Relaxed structures from a DFT study of these cases:
- a Ga dangling bond (backed by three N) with added S near the interface of Si3N4 on the polar faces of GaN
- a Ga dangling bond (backed by three N) near the interface of Si3N4 on the polar faces of GaN

They can include metastable forms and reference structures, such as a clean host or a free molecule. Learned potentials proposed many of the starting structures, and made any amorphous part.

A periodic cell (Ga75H20N146SSi50, net moment 1 μB), relaxed in r2SCAN:
292
Lattice="11.4786 0 0 -0.4415 11.4701 0 -0.2932 -0.2245 23.9293" pbc="T T T"
H 7.204 10.315 0.024
N 10.15 1.235 0.468
N 0.031 6.627 0.541
N 9.178 4.408 0.688
N 1.676 0.432 0.836
N 6.985 1.966 0.797
N 3.837 2.712 0.838
N 0.76 3.563 0.84
N 6.123 4.98 0.759
N 2.158 8.855 0.824
N 10.527 9.634 0.777
N 4.295 11.093 0.779
N 3.05 5.774 0.858
N 8.295 7.354 0.918
N 5.255 8.077 0.885
N 7.404 10.404 1.01
Ga 8.726 2.505 1.259
Ga 10.126 7.835 1.338
Ga 9.218 10.967 1.316
Ga 3.363 0.9 1.45
Ga 0.398 1.679 1.366
Ga 5.685 3.173 1.406
Ga 10.946 4.874 1.417
Ga 4.744 6.26 1.407
Ga 1.778 7.027 1.361
Ga 0.83 10.18 1.377
Ga 6.519 0.276 1.451
Ga 2.58 4.084 1.461
Ga 7.836 5.561 1.455
Ga 3.908 9.337 1.483
Ga 6.989 8.612 1.55
N 0.342 1.736 3.337
N 8.782 2.503 3.269
N 10.955 4.828 3.336
N 1.68 7.082 3.344
N 10.092 7.839 3.301
N 9.205 10.931 3.291
N 6.519 0.193 3.401
N 3.46 0.942 3.4
N 5.641 3.257 3.365
N 2.559 3.997 3.402
N 7.861 5.545 3.375
N 4.802 6.312 3.377
N 3.897 9.359 3.402
N 0.8 10.117 3.352
N 6.989 8.607 3.454
Ga 1.667 0.442 3.981
Ga 10.074 1.231 3.983
Ga 6.998 1.993 3.956
Ga 3.888 2.729 4.022
Ga 0.79 3.506 3.99
Ga 9.197 4.265 3.979
Ga 6.088 5.026 4.015
Ga 3.013 5.802 3.977
Ga -0.065 6.597 4.011
Ga 8.337 7.33 4.01
Ga 5.216 8.077 4.05
Ga 2.109 8.854 4.009
Ga 10.514 9.638 3.964
Ga 7.441 10.42 4
Ga 4.329 11.151 4.05
N 10.069 1.214 5.943
N 6.989 1.98 5.924
N 0.79 3.504 5.942
N 9.197 4.267 5.929
N 3.006 5.797 5.94
N 10.505 9.634 5.921
N 1.666 0.445 5.953
N 3.884 2.733 5.972
N 6.097 5.025 5.956
N -0.083 6.573 5.957
N 8.323 7.334 5.951
N 5.209 8.085 5.983
N 2.114 8.861 5.954
N 7.436 10.403 5.95
N 4.325 11.149 5.994
Ga 6.545 0.2 6.587
Ga 3.426 0.955 6.609
Ga 0.353 1.726 6.602
Ga 8.744 2.484 6.581
Ga 5.657 3.236 6.583
Ga 2.556 4.016 6.587
Ga 10.961 4.78 6.587
Ga 7.865 5.543 6.561
Ga 4.766 6.291 6.597
Ga 1.696 7.074 6.589
Ga 10.082 7.866 6.594
Ga 6.984 8.614 6.572
Ga 3.875 9.356 6.601
Ga 0.786 10.129 6.596
Ga 9.197 10.901 6.6
N 6.535 0.185 8.546
N 8.734 2.486 8.531
N 5.649 3.226 8.532
N 2.551 4.009 8.544
N 10.972 4.776 8.538
N 7.857 5.551 8.497
N 4.768 6.276 8.544
N 1.699 7.073 8.531
N 10.084 7.885 8.542
N 6.973 8.614 8.515
N 3.868 9.338 8.539
N 3.416 0.951 8.57
N 0.35 1.723 8.568
N 0.784 10.109 8.558
N 9.194 10.897 8.559
Ga 9.184 4.288 9.126
Ga -0.074 6.587 9.132
Ga 8.309 7.339 9.117
Ga 5.212 8.069 9.145
Ga 4.311 11.12 9.141
Ga 1.642 0.41 9.207
Ga 10.055 1.216 9.19
Ga 6.972 1.969 9.187
Ga 3.878 2.752 9.183
Ga 0.812 3.498 9.234
Ga 6.106 5.005 9.159
Ga 2.994 5.784 9.199
Ga 2.111 8.844 9.219
Ga 7.427 10.383 9.182
Ga 10.515 9.659 9.274
N 9.178 4.325 11.048
N 8.316 7.359 11.03
N 10.027 1.231 11.133
N 3.87 2.752 11.146
N 6.114 4.966 11.107
N 2.991 5.772 11.144
N -0.074 6.616 11.05
N 5.218 8.039 11.083
N 7.414 10.378 11.147
N 4.266 11.085 11.077
N 1.609 0.368 11.166
N 6.971 1.949 11.153
N 0.811 3.499 11.236
N 2.12 8.813 11.181
N 10.508 9.712 11.3
Ga 3.374 0.951 11.596
Ga 10.945 4.847 11.644
Ga 6.467 0.139 11.711
Ga 8.748 2.556 11.709
Ga 7.845 5.606 11.711
Ga 4.778 6.238 11.715
Ga 10.065 7.867 11.725
Ga 6.977 8.575 11.707
Ga 0.314 1.682 11.833
Ga 5.646 3.197 11.794
Ga 1.664 7.019 11.816
Ga 3.902 9.279 11.763
Ga 2.582 4.033 11.945
Ga 9.103 10.987 11.877
Ga 0.862 10.044 12.007
H 0.241 1.438 13.375
N 6.19 -0.054 13.544
N 8.95 2.953 13.562
N 10.798 5.17 13.573
N 8.072 5.768 13.618
N 4.986 6.088 13.612
N 10.001 7.788 13.624
N 6.974 8.266 13.596
N 1.431 7.004 13.739
S 3.572 0.452 13.779
N 2.967 4.184 13.82
N 4.014 8.658 13.753
N 5.594 3.126 13.856
N 9.071 0.006 13.957
H -0.016 4.494 13.989
N 1.327 9.622 13.988
H 6.569 3.367 14.067
Si 9.152 4.58 14.076
Si 8.399 7.404 14.145
H 4.201 9.597 14.138
Si 5.479 7.599 14.2
Si -0.207 6.799 14.253
Si 4.572 4.614 14.368
H 0.433 2.569 14.465
Si 2.328 8.272 14.488
H 9.411 11.059 14.497
Si 5.583 1.258 14.6
Si 7.009 11.157 14.646
Si 8.791 1.736 14.733
N 2.325 0.648 14.948
N 0.548 3.324 15.147
Si 1.008 10.675 15.232
N 7.238 1.36 15.279
Si 2.188 3.818 15.292
N 9.241 4.407 15.739
N -0.604 10.999 15.753
N 3.456 2.734 15.929
N 5.702 7.652 15.909
N 8.497 7.847 15.854
N -0.352 6.785 16.007
N 6.681 10.165 15.977
N 4.858 0.457 16.105
N 9.876 1.894 16.057
N 4.738 4.852 16.101
Si 10.596 3.458 16.187
N 2.791 8.066 16.193
Si 3.258 1.138 16.343
H 9.105 5.211 16.333
N 1.953 5.202 16.395
Si 7.069 8.563 16.458
Si 11.211 1.044 16.634
Si 9.854 7.605 16.886
Si 4.383 7.913 16.911
N 1.409 10.203 16.915
Si 4.615 3.38 17.035
Si 5.395 10.831 17.012
H 6.466 2.074 17.08
Si 3.445 5.382 17.195
Si 0.51 5.734 17.151
Si -0.254 10.305 17.327
N 11.067 4.207 17.628
Si 2.563 9.209 17.608
N 4.311 9.546 17.564
N 5.784 2.405 17.771
H 6.834 6.044 17.835
N 2.542 1.34 17.876
N 10.383 8.976 17.881
N 9.423 6.463 18.083
N 4.057 6.684 18.102
N 6.941 0.114 18.244
N -0.168 0.282 18.21
N 3.518 4.013 18.227
N 7.116 8.744 18.177
H 2.114 0.57 18.363
N 0.625 6.739 18.583
H 8.775 2.11 18.689
Si 7.957 5.993 18.785
Si 2.671 2.725 18.917
Si 7.411 10.322 18.937
Si 10.072 3.867 19.077
Si 5.97 1.277 19.179
N 9.642 2.184 19.217
N 8.371 4.425 19.333
N 2.114 8.857 19.325
Si 10.59 6.5 19.368
Si 10.327 0.655 19.581
Si 10.161 9.291 19.623
N 8.986 10.617 19.6
Si 6.509 8.093 19.735
Si 4.281 6.255 19.821
Si 1.622 7.263 19.935
N 5.003 -0.074 19.952
N 1.31 3.011 19.971
N 3.832 2.282 20.087
N 10.945 4.97 20.083
N 5.442 4.889 20.168
N 2.574 5.85 20.279
N 7.522 6.841 20.254
N 9.921 7.77 20.295
N 4.9 7.894 20.283
N 6.639 9.716 20.347
N 6.421 2.47 20.408
Si 7.125 4.047 20.441
N 2.159 0.313 20.503
Si 1.141 4.644 20.618
N 0.004 9.863 20.625
Si 1.739 10.057 20.59
Si 4.904 3.354 20.749
Si 3.796 0.733 20.788
Si 4.8 9.72 20.815
Si 1.145 1.583 21.071
N 11.006 0.908 21.227
H -0.369 10.643 21.177
Si 8.721 7.369 21.463
H 0.183 8.226 21.52
N 0.719 7.358 21.56
N 3.154 9.869 21.678
Si 7.278 10.076 21.936
N 8.371 0.276 22.163
N 7.369 4.315 22.18
N 0.787 4.82 22.327
N 8.228 8.73 22.333
N 4.513 3.633 22.405
N 9.564 6.024 22.357
N 5.541 10.138 22.421
H 7.559 0.819 22.481
N 4.088 0.937 22.466
N 1.687 2.297 22.545
N 10.122 3.033 22.535
Si 9.803 1.257 22.553
H 5.484 6.119 22.56
Si -0.149 6.231 22.646
Si 8.973 4.4 22.841
Si 5.784 4.723 22.937
Si 3.434 2.402 23.046
Si 0.385 3.347 23.048
Si 4.06 10.826 22.96
H 1.923 8.625 23.731
H 10.154 9.39 23.686
H 7.948 7.287 23.836
H 5 7.905 23.795

A periodic cell (Ga75H20N146SSi50, charge +2, net moment 1 μB), relaxed in HSE06:
292
Lattice="11.4786 0 0 -0.4415 11.4701 0 -0.2932 -0.2245 23.9293" pbc="T T T"
H 7.212 10.307 0.024
N 10.157 1.25 0.452
N 0.031 6.645 0.536
N 9.183 4.429 0.681
N 1.683 0.443 0.85
N 6.99 1.979 0.814
N 3.843 2.724 0.839
N 0.763 3.577 0.838
N 6.123 4.993 0.764
N 2.163 8.868 0.834
N 10.532 9.648 0.788
N 4.303 11.102 0.769
N 3.052 5.785 0.879
N 8.3 7.368 0.923
N 5.26 8.088 0.898
N 7.408 10.412 1.007
Ga 8.73 2.518 1.255
Ga 10.128 7.851 1.347
Ga 9.222 10.978 1.315
Ga 0.404 1.691 1.363
Ga 5.69 3.185 1.415
Ga 10.95 4.888 1.415
Ga 4.745 6.273 1.42
Ga 1.78 7.039 1.367
Ga 0.835 10.192 1.387
Ga 6.528 0.285 1.453
Ga 3.371 0.91 1.452
Ga 2.583 4.093 1.469
Ga 7.838 5.575 1.458
Ga 3.913 9.348 1.488
Ga 6.994 8.623 1.561
N 0.346 1.743 3.337
N 8.788 2.511 3.268
N 10.958 4.835 3.334
N 10.096 7.845 3.309
N 9.207 10.939 3.294
N 6.523 0.198 3.405
N 3.467 0.948 3.403
N 5.644 3.264 3.374
N 2.562 4.001 3.409
N 7.864 5.551 3.378
N 4.806 6.318 3.388
N 1.682 7.09 3.35
N 3.902 9.367 3.409
N 0.805 10.124 3.362
N 6.993 8.613 3.464
Ga 1.673 0.45 3.975
Ga 10.079 1.237 3.979
Ga 7.004 1.999 3.951
Ga 3.892 2.733 4.023
Ga 0.792 3.512 3.986
Ga 9.202 4.272 3.975
Ga 6.093 5.033 4.017
Ga 3.015 5.807 3.974
Ga -0.061 6.602 4.009
Ga 8.341 7.334 4.011
Ga 2.114 8.86 4.01
Ga 10.518 9.645 3.963
Ga 7.445 10.426 4.001
Ga 5.219 8.084 4.052
Ga 4.334 11.157 4.052
N 10.073 1.214 5.946
N 6.993 1.981 5.929
N 0.793 3.505 5.944
N 9.2 4.268 5.931
N 3.008 5.796 5.944
N 10.509 9.634 5.926
N 1.674 0.446 5.958
N 3.887 2.731 5.98
N 6.1 5.026 5.963
N -0.079 6.573 5.959
N 8.326 7.333 5.957
N 5.212 8.085 5.991
N 2.119 8.86 5.962
N 7.439 10.404 5.958
N 4.329 11.15 6.004
Ga 6.549 0.202 6.581
Ga 3.431 0.954 6.609
Ga 0.359 1.725 6.588
Ga 8.749 2.486 6.569
Ga 5.659 3.237 6.574
Ga 2.559 4.016 6.577
Ga 10.964 4.781 6.576
Ga 7.868 5.543 6.555
Ga 4.766 6.29 6.592
Ga 1.699 7.071 6.583
Ga 10.087 7.863 6.584
Ga 6.987 8.612 6.564
Ga 3.88 9.357 6.598
Ga 0.792 10.13 6.584
Ga 9.201 10.901 6.591
N 8.74 2.484 8.533
N 5.648 3.225 8.536
N 2.554 4.002 8.543
N 10.974 4.772 8.537
N 7.859 5.545 8.502
N 4.764 6.269 8.55
N 1.702 7.063 8.536
N 10.088 7.873 8.541
N 6.973 8.606 8.518
N 3.874 9.335 8.549
N 6.54 0.183 8.558
N 3.424 0.943 8.593
N 0.356 1.716 8.567
N 0.792 10.106 8.559
N 9.198 10.89 8.565
Ga 9.189 4.285 9.111
Ga 6.106 5.003 9.146
Ga -0.07 6.577 9.123
Ga 8.313 7.334 9.103
Ga 5.213 8.058 9.133
Ga 4.321 11.111 9.135
Ga 1.644 0.405 9.197
Ga 10.063 1.213 9.165
Ga 6.976 1.976 9.162
Ga 3.879 2.751 9.174
Ga 0.814 3.494 9.208
Ga 2.993 5.772 9.196
Ga 2.114 8.834 9.2
Ga 10.524 9.641 9.242
Ga 7.427 10.371 9.159
N 9.186 4.317 11.049
N 8.32 7.354 11.024
N 10.037 1.219 11.129
N 6.976 1.965 11.149
N 6.115 4.96 11.108
N -0.074 6.597 11.056
N 5.217 8.017 11.083
N 4.291 11.068 11.109
N 1.619 0.361 11.181
N 3.866 2.744 11.161
N 0.805 3.491 11.218
N 2.981 5.744 11.159
N 2.123 8.797 11.173
N 7.411 10.364 11.154
N 10.522 9.687 11.289
Ga 6.495 0.165 11.648
Ga 3.388 0.937 11.562
Ga 10.95 4.833 11.624
Ga 8.759 2.549 11.679
Ga 7.849 5.6 11.681
Ga 4.769 6.217 11.705
Ga 10.069 7.846 11.714
Ga 6.972 8.548 11.696
Ga 3.899 9.244 11.744
Ga 0.323 1.687 11.809
Ga 5.64 3.205 11.78
Ga 1.663 7.006 11.806
Ga 9.128 10.954 11.778
Ga 2.554 4.008 11.947
Ga 0.87 10.032 11.978
H 0.256 1.548 13.38
N 8.984 2.929 13.55
N 6.248 0.117 13.552
N 10.846 5.103 13.622
N 8.098 5.747 13.588
N 4.916 6.049 13.615
N 10.009 7.738 13.617
N 6.955 8.226 13.594
N 1.428 6.999 13.738
S 3.627 0.474 13.782
N 4.015 8.631 13.754
N 5.528 3.138 13.888
N 2.82 4.097 13.886
H 0.067 4.439 13.942
N 9.06 0 14.001
Si 9.162 4.555 14.047
N 1.365 9.627 13.968
H 6.482 3.441 14.105
Si 8.4 7.381 14.138
Si 5.46 7.551 14.201
H 4.183 9.555 14.169
Si -0.195 6.779 14.264
Si 4.453 4.598 14.385
Si 2.33 8.255 14.48
H 9.419 11.037 14.486
Si 5.499 1.346 14.641
Si 8.819 1.708 14.687
H 0.376 2.373 14.656
Si 7.017 11.126 14.682
N 2.426 0.636 14.95
N 7.218 1.359 15.187
Si 1.085 10.684 15.204
Si 2.174 3.663 15.418
N 0.539 2.786 15.597
N 9.141 4.445 15.729
N -0.505 11.149 15.676
N 8.497 7.855 15.841
N 5.695 7.633 15.911
N 3.527 2.69 15.962
N -0.368 6.78 16.009
N 6.649 10.149 15.973
N 4.895 0.462 16.129
N 9.752 1.901 16.122
N 4.652 4.875 16.1
N 2.769 8.045 16.19
Si 10.384 3.487 16.303
H 9.053 5.305 16.256
Si 3.307 1.098 16.395
N 1.859 5.093 16.424
Si 11.218 1.163 16.487
Si 7.061 8.544 16.456
Si 9.866 7.656 16.879
Si 4.369 7.902 16.905
N 1.425 10.238 16.895
Si 5.395 10.818 17.045
H 6.494 2.12 17.109
Si 4.624 3.423 17.071
Si 3.371 5.391 17.201
Si 0.448 5.73 17.173
Si -0.235 10.435 17.287
N 4.292 9.541 17.535
Si 2.548 9.198 17.601
N 10.97 4.235 17.667
N 5.799 2.446 17.776
H 6.841 6.102 17.843
N 10.401 9.079 17.812
N 2.497 1.37 17.863
N -0.146 0.488 18.082
N 9.432 6.528 18.087
N 4.006 6.692 18.099
N 6.93 0.144 18.227
N 3.506 4.031 18.236
N 7.122 8.781 18.164
H 2.113 0.607 18.393
N 0.62 6.766 18.568
Si 7.965 6.058 18.796
H 8.653 2.2 18.931
Si 2.681 2.74 18.938
Si 7.429 10.368 18.916
Si 10.031 3.928 19.148
Si 5.953 1.316 19.192
N 9.615 2.254 19.243
N 2.113 8.874 19.307
N 8.359 4.492 19.353
Si 10.597 6.552 19.384
Si 10.347 0.743 19.538
N 9.03 10.698 19.502
Si 10.175 9.35 19.572
Si 6.522 8.139 19.733
Si 4.277 6.287 19.821
N 5.015 -0.056 19.934
Si 1.617 7.289 19.93
N 3.885 2.274 20.046
N 1.332 3.052 19.979
N 10.957 5.023 20.097
N 5.432 4.922 20.168
N 4.909 7.937 20.249
N 2.57 5.883 20.278
N 7.529 6.89 20.259
N 9.919 7.843 20.271
N 6.675 9.76 20.331
N 6.438 2.517 20.4
N 2.17 0.353 20.477
Si 7.108 4.115 20.458
N 0.017 9.932 20.541
Si 1.155 4.686 20.634
Si 1.751 10.093 20.559
Si 3.808 0.735 20.793
Si 4.911 3.374 20.753
Si 4.813 9.756 20.801
Si 1.159 1.618 21.073
H -0.36 10.705 21.102
N 11.022 0.947 21.193
N 0.702 7.387 21.529
Si 8.732 7.425 21.463
H 0.154 8.244 21.482
N 3.166 9.92 21.642
Si 7.29 10.119 21.932
N 8.386 0.314 22.132
N 7.364 4.361 22.184
N 0.792 4.851 22.332
N 9.566 6.065 22.342
N 8.242 8.781 22.328
H 7.569 0.872 22.402
N 4.51 3.649 22.398
N 5.548 10.168 22.394
N 4.094 0.96 22.461
Si 9.812 1.288 22.547
N 1.695 2.325 22.543
N 10.128 3.063 22.525
H 5.455 6.133 22.564
Si -0.154 6.256 22.648
Si 8.974 4.434 22.843
Si 5.775 4.744 22.948
Si 0.388 3.373 23.05
Si 4.072 10.85 22.956
Si 3.438 2.42 23.053
H 1.923 8.641 23.744
H 10.16 9.404 23.699
H 7.955 7.294 23.843
H 5.006 7.907 23.81

A periodic cell (Ga75H20N146SSi50, charge +1), relaxed in HSE06:
292
Lattice="11.4786 0 0 -0.4415 11.4701 0 -0.2932 -0.2245 23.9293" pbc="T T T"
H 7.206 10.308 0.025
N 10.152 1.235 0.468
N 0.029 6.631 0.536
N 9.18 4.412 0.686
N 1.677 0.433 0.849
N 6.987 1.968 0.813
N 3.841 2.713 0.835
N 0.761 3.565 0.838
N 6.122 4.981 0.757
N 2.158 8.857 0.831
N 10.528 9.636 0.788
N 4.298 11.092 0.77
N 3.05 5.775 0.875
N 8.297 7.357 0.922
N 5.256 8.078 0.893
N 7.404 10.403 1.008
Ga 8.724 2.508 1.266
Ga 10.126 7.838 1.348
Ga 9.218 10.964 1.325
Ga 0.402 1.681 1.371
Ga 5.687 3.175 1.412
Ga 10.948 4.875 1.416
Ga 4.744 6.261 1.415
Ga 1.777 7.029 1.367
Ga 0.831 10.182 1.388
Ga 6.522 0.275 1.455
Ga 3.367 0.901 1.45
Ga 2.582 4.083 1.466
Ga 7.835 5.564 1.455
Ga 3.909 9.338 1.486
Ga 6.99 8.612 1.558
N 0.342 1.737 3.339
N 8.784 2.504 3.272
N 10.955 4.828 3.334
N 1.679 7.082 3.348
N 10.093 7.838 3.308
N 9.204 10.932 3.297
N 6.52 0.192 3.403
N 3.463 0.942 3.4
N 5.641 3.258 3.369
N 2.559 3.995 3.405
N 7.862 5.544 3.375
N 4.804 6.311 3.382
N 3.898 9.36 3.405
N 0.801 10.116 3.359
N 6.99 8.606 3.46
Ga 1.67 0.443 3.979
Ga 10.075 1.231 3.986
Ga 6.998 1.992 3.955
Ga 3.889 2.728 4.023
Ga 0.79 3.507 3.99
Ga 9.198 4.266 3.979
Ga 6.09 5.026 4.018
Ga 3.013 5.801 3.976
Ga -0.064 6.595 4.013
Ga 8.338 7.328 4.013
Ga 2.11 8.853 4.011
Ga 10.515 9.638 3.968
Ga 7.44 10.419 4.004
Ga 5.216 8.077 4.052
Ga 4.33 11.15 4.052
N 10.069 1.212 5.946
N 6.989 1.978 5.925
N 0.79 3.503 5.943
N 9.198 4.266 5.931
N 3.007 5.795 5.942
N 10.505 9.632 5.926
N 1.668 0.443 5.954
N 3.884 2.731 5.975
N 6.098 5.023 5.959
N -0.082 6.571 5.96
N 8.324 7.331 5.955
N 5.21 8.082 5.986
N 2.115 8.858 5.958
N 7.435 10.4 5.955
N 4.325 11.146 5.997
Ga 6.545 0.199 6.584
Ga 3.427 0.953 6.608
Ga 0.355 1.724 6.595
Ga 8.743 2.484 6.576
Ga 5.657 3.234 6.581
Ga 2.557 4.015 6.584
Ga 10.962 4.778 6.584
Ga 7.865 5.541 6.561
Ga 4.766 6.288 6.596
Ga 1.697 7.071 6.588
Ga 10.083 7.861 6.592
Ga 6.985 8.611 6.571
Ga 3.876 9.354 6.6
Ga 0.788 10.127 6.591
Ga 9.197 10.898 6.597
N 6.534 0.182 8.547
N 8.733 2.486 8.532
N 5.648 3.224 8.534
N 2.553 4.006 8.543
N 10.973 4.773 8.54
N 7.858 5.548 8.5
N 4.767 6.272 8.547
N 1.7 7.067 8.534
N 10.085 7.878 8.544
N 6.973 8.609 8.517
N 3.87 9.333 8.542
N 3.417 0.948 8.574
N 0.352 1.72 8.564
N 0.786 10.106 8.558
N 9.193 10.893 8.561
Ga 9.185 4.286 9.12
Ga -0.071 6.582 9.13
Ga 8.31 7.336 9.114
Ga 5.212 8.063 9.141
Ga 4.311 11.115 9.136
Ga 1.643 0.407 9.199
Ga 10.057 1.216 9.172
Ga 6.97 1.966 9.18
Ga 3.878 2.749 9.178
Ga 0.814 3.494 9.222
Ga 6.107 5.002 9.155
Ga 2.995 5.779 9.197
Ga 2.113 8.839 9.21
Ga 7.421 10.378 9.171
Ga 10.517 9.65 9.258
N 9.184 4.323 11.05
N 8.32 7.355 11.031
N 10.028 1.23 11.121
N 3.868 2.745 11.149
N 6.117 4.961 11.109
N 2.99 5.763 11.149
N -0.071 6.607 11.056
N 5.22 8.031 11.085
N 7.405 10.371 11.145
N 4.266 11.077 11.078
N 1.611 0.365 11.166
N 6.97 1.948 11.153
N 0.812 3.493 11.229
N 2.121 8.807 11.179
N 10.51 9.702 11.296
Ga 3.378 0.942 11.583
Ga 10.952 4.839 11.633
Ga 6.463 0.139 11.706
Ga 8.747 2.553 11.686
Ga 7.849 5.602 11.702
Ga 4.778 6.229 11.712
Ga 10.068 7.856 11.721
Ga 6.978 8.565 11.704
Ga 0.315 1.681 11.816
Ga 5.643 3.195 11.785
Ga 1.668 7.015 11.812
Ga 3.904 9.269 11.752
Ga 9.104 10.979 11.813
Ga 2.577 4.025 11.94
Ga 0.864 10.043 11.982
H 0.229 1.449 13.37
N 6.169 -0.031 13.545
N 8.966 2.953 13.547
N 10.838 5.136 13.594
N 8.097 5.758 13.612
N 4.974 6.07 13.613
N 10.014 7.761 13.624
N 6.978 8.245 13.597
N 1.438 7.009 13.742
S 3.574 0.464 13.788
N 2.919 4.17 13.839
N 4.021 8.647 13.753
N 5.567 3.122 13.861
N 9.04 0.03 13.956
H 0.023 4.459 13.972
N 1.345 9.623 13.992
H 6.532 3.382 14.079
Si 9.174 4.573 14.062
Si 8.409 7.392 14.144
H 4.214 9.585 14.133
Si 5.482 7.579 14.195
Si -0.19 6.789 14.259
Si 4.534 4.605 14.372
H 9.372 11.036 14.446
Si 2.344 8.269 14.485
Si 5.561 1.279 14.599
H 0.443 2.453 14.567
Si 6.979 11.17 14.643
Si 8.756 1.741 14.69
N 2.337 0.66 14.953
Si 1.056 10.678 15.227
N 7.225 1.376 15.274
N 0.576 3.126 15.326
Si 2.192 3.78 15.332
N 9.243 4.408 15.731
N -0.58 10.969 15.755
N 3.486 2.731 15.933
N 5.715 7.647 15.905
N 8.509 7.855 15.852
N -0.351 6.779 16.013
N 6.687 10.173 15.975
N 4.862 0.457 16.112
N 9.83 1.919 16.064
N 4.713 4.864 16.1
Si 10.578 3.481 16.214
N 2.8 8.065 16.196
H 9.1 5.218 16.315
Si 3.273 1.139 16.352
N 1.928 5.177 16.408
Si 7.075 8.568 16.448
Si 10.904 0.85 16.62
Si 9.862 7.608 16.886
Si 4.4 7.906 16.906
N 1.457 10.229 16.916
Si 4.62 3.396 17.044
Si 5.403 10.833 17.015
H 6.455 2.069 17.073
Si 3.428 5.389 17.195
Si 0.497 5.735 17.167
Si -0.172 10.292 17.36
N 11.047 4.21 17.65
Si 2.595 9.198 17.608
N 4.328 9.54 17.556
N 2.484 1.377 17.846
N 5.781 2.408 17.766
H 6.843 6.062 17.839
N 10.412 8.993 17.878
N 9.433 6.477 18.091
N 4.048 6.69 18.101
N 6.938 0.127 18.241
N -0.187 0.342 18.164
N 3.52 4.025 18.231
N 7.127 8.758 18.17
H 2.128 0.598 18.372
N 0.625 6.746 18.585
Si 7.964 6.01 18.792
H 8.689 2.155 18.866
Si 2.675 2.736 18.917
Si 7.408 10.336 18.927
Si 10.063 3.89 19.099
Si 5.951 1.294 19.177
N 9.641 2.203 19.215
N 8.373 4.443 19.345
N 2.12 8.862 19.312
Si 10.597 6.514 19.383
Si 10.313 0.683 19.614
Si 10.159 9.3 19.617
N 9.001 10.641 19.561
Si 6.517 8.106 19.73
Si 4.285 6.264 19.819
N 5.007 -0.073 19.939
Si 1.624 7.269 19.933
N 1.326 3.028 19.979
N 3.86 2.267 20.052
N 10.954 4.985 20.091
N 5.442 4.899 20.17
N 2.577 5.863 20.278
N 7.525 6.853 20.255
N 9.918 7.789 20.296
N 4.907 7.909 20.268
N 6.653 9.728 20.34
N 6.428 2.487 20.397
Si 7.116 4.075 20.449
N 2.161 0.328 20.479
Si 1.151 4.661 20.627
N 0.013 9.894 20.571
Si 1.752 10.069 20.57
Si 4.907 3.355 20.744
Si 3.802 0.727 20.784
Si 4.808 9.733 20.805
Si 1.16 1.6 21.072
H -0.357 10.662 21.141
N 11.02 0.917 21.228
N 0.71 7.362 21.54
Si 8.719 7.38 21.468
H 0.165 8.22 21.494
N 3.162 9.893 21.656
Si 7.283 10.086 21.935
N 8.386 0.285 22.145
N 7.368 4.326 22.181
N 0.789 4.828 22.33
N 8.23 8.743 22.328
H 7.568 0.84 22.415
N 4.512 3.631 22.395
N 9.562 6.031 22.351
N 5.544 10.15 22.404
N 4.087 0.942 22.458
N 1.693 2.306 22.545
N 10.126 3.037 22.534
Si 9.808 1.265 22.573
H 5.471 6.116 22.556
Si -0.154 6.234 22.647
Si 8.973 4.406 22.846
Si 5.779 4.723 22.938
Si 3.438 2.406 23.047
Si 4.066 10.835 22.955
Si 0.387 3.353 23.05
H 1.919 8.629 23.741
H 10.154 9.392 23.699
H 7.953 7.29 23.843
H 5.003 7.9 23.805
